Q: What does B3LYP-D4/C-PCM give for the third transition state in the aqueous cleavage of the Si-O bond of Si(OH)3-OHf(OH)3 (a cluster model of a silicate of Hf) by HF with H3O⁺ (3 further explicit waters, etchant at 1 mol/L, its parts already together, associative path; at this point: Si-O breaks)?
A: The Si-O distance (bond to the leaving group) is 2.343 Å and the magnitude of the imaginary frequency is 105 cm-1.